OFR2 run on TiCr3 (Immm) finished: density of states N(E) averaged over approximately EF ± 0.2 eV = 0.835 states/eV per atom, mean Fermi speed = 3.408 10⁵ m/s
r2SCAN+SOC run on orthorhombic Ga₅Zr₃ (Pmmm), on the lattice of Ti3Ga5 finished: density of states N(E) averaged over approximately EF ± 0.2 eV = 0.358 states/eV per atom
PBEsol run on rhombohedral IrMn₃Hf₂ (R3̄m), -3% biaxial strain in the (11-20) plane (remark: not the ground state; doubtful) finished: density of states N(E) averaged over approximately EF ± 0.2 eV = 1.033 states/eV per atom, spin polarization near EF = -9.11 %, largest atomic spin magnetic moment = 1.397 Bohr magnetons, E_strain = 15.17 meV/atom, mean in-plane normal stress in the tension-positive convention = -11.83 GPa
LDA (VWN) run on hexagonal Mo₂CSi (P6₃/mmc), on the lattice of Ti2CSi finished: density of states N(E) averaged over approximately EF ± 0.2 eV = 0.631 states/eV per atom
WC run on monoclinic Zn₂Mg₂Sr (C2/m) finished: density of states N(E) averaged over approximately EF ± 0.2 eV = 0.604 states/eV per atom, intraband plasma frequency ωp (isotropic average) = 5.246 eV, direction-averaged ρλ = 12.28 10⁻¹⁶ Ω m²
optB88-vdW run on CaSr3Zn2 (P4mm) finished: density of states N(E) averaged over approximately EF ± 0.2 eV = 0.811 states/eV per atom
r2SCAN+SOC run on L12 Fe3Ga (Pm-3m), +2% biaxial strain in the (001) plane finished: density of states N(E) averaged over approximately EF ± 0.2 eV = 0.420 states/eV per atom, largest atomic spin magnetic moment = 2.576 Bohr magnetons, magnitude of the largest atomic orbital magnetic moment = 0.054 Bohr magnetons; vs experiment: unstrained Fe3Ga (Fm-3m): ordered moment 1.5 μB (for Fe, 298 K, site A)
HSE12s run on tetragonal ordered Hf₁.₅Ti₀.₅Pd (P4mm) finished: density of states N(E) averaged over approximately EF ± 0.2 eV = 0.574 states/eV per atom, G_VRH = 50.51 GPa, VRH Young's modulus = 135.4 GPa, C11 = 236.2 GPa, C12 = 75.03 GPa, C13 = 127.3 GPa
LDA+SOC run on trigonal Nb₂HfTe₆ (P3̄1m) finished: density of states N(E) averaged over approximately EF ± 0.2 eV = 0.667 states/eV per atom
LDA run on CaZn2Al (R-3m), on the lattice of CaCu2Al finished: density of states N(E) averaged over approximately EF ± 0.2 eV = 0.447 states/eV per atom, mean Fermi speed = 6.869 10⁵ m/s
r2SCAN+SOC run on tetragonal PbPd₇ (I4/mmm) finished: density of states N(E) averaged over approximately EF ± 0.2 eV = 1.167 states/eV per atom
LDA run on Ta4Mo3 (P6/mmm) finished: density of states N(E) averaged over approximately EF ± 0.2 eV = 0.937 states/eV per atom
r²SCAN run on orthorhombic GaCuW₂ (Pmmm) finished: density of states N(E) averaged over approximately EF ± 0.2 eV = 0.460 states/eV per atom, intraband plasma frequency ωp (isotropic average) = 6.127 eV, direction-averaged ρλ = 9.330 10⁻¹⁶ Ω m²
LDA run on γ-MoC (P6̄m2), +1% biaxial strain in the (10-10) plane finished: density of states N(E) averaged over approximately EF ± 0.2 eV = 0.209 states/eV per atom, mean Fermi speed = 5.658 10⁵ m/s, E_strain = 5.220 meV/atom, mean in-plane normal stress in the tension-positive convention = 8.274 GPa
rVV10 run on trigonal Zr₃S₄Te₂ (P3m1), -3% biaxial strain in the (0001) plane, other dimensions held finished: density of states N(E) averaged over approximately EF ± 0.2 eV = 0.306 states/eV per atom, E_strain = 18.65 meV/atom, mean in-plane normal stress in the tension-positive convention = -3.792 GPa
PBEsol+D3(BJ) run on Ga3AlP2Sb2 (P3m1) finished: density of states N(E) averaged over approximately EF ± 0.2 eV = 0.033 states/eV per atom
SCAN run on cubic FeHfBa₂O₆ (Fm3̄m) finished: density of states N(E) averaged over approximately EF ± 0.2 eV = 0.145 states/eV per atom, spin polarization near EF = 100 %, largest atomic spin magnetic moment = 3.536 Bohr magnetons
PBEsol run on tetragonal SnW₂P (P4mm) finished: density of states N(E) averaged over approximately EF ± 0.2 eV = 0.514 states/eV per atom, mean Fermi speed = 4.177 10⁵ m/s, G_VRH = 117.3 GPa, VRH Young's modulus = 288.1 GPa, C11 = 313.5 GPa, C12 = 130.8 GPa
PBEsol run on C54 TiSi2 (Fddd), -0.8% biaxial strain in the (100) plane finished: density of states N(E) averaged over approximately EF ± 0.2 eV = 0.358 states/eV per atom, intraband plasma frequency ωp (isotropic average) = 5.158 eV, direction-averaged ρλ = 12.21 10⁻¹⁶ Ω m², E_strain = 2.178 meV/atom, mean in-plane normal stress in the tension-positive convention = -3.247 GPa; vs experiment: unstrained TiSi2 (Fddd): plasma energy 4.2 eV (optical)
HSE03 run on tetragonal Al₇MgBa₂ (P4̄m2), on the lattice of Ba2ZnAl7 (remark: doubtful) finished: density of states N(E) averaged over approximately EF ± 0.2 eV = 0.239 states/eV per atom
HSE12 run on Cu3Al (I4/mmm) finished: density of states N(E) averaged over approximately EF ± 0.2 eV = 0.230 states/eV per atom, mean Fermi speed = 13.88 10⁵ m/s
r2SCAN+SOC run on CuAl2-type Ta2Ni (I4/mcm), -1.5% biaxial strain in the (001) plane finished: density of states N(E) averaged over approximately EF ± 0.2 eV = 0.894 states/eV per atom, E_strain = 10.34 meV/atom, mean in-plane normal stress in the tension-positive convention = -7.266 GPa
HISS run on CaGeN (P4/nmm) finished: density of states N(E) averaged over approximately EF ± 0.2 eV = 0.142 states/eV per atom
LAK run on cubic ordered InSb₀.₂₅P₀.₇₅ (Pm3̄m), on the lattice of In4SbAs3 finished: density of states N(E) averaged over approximately EF ± 0.2 eV = 0.625 states/eV per atom